Computed values

compound	method	magnetic moment per atom [μB/atom]
edgarbaileyite (Hg6Si2O7)	r2SCAN	0.00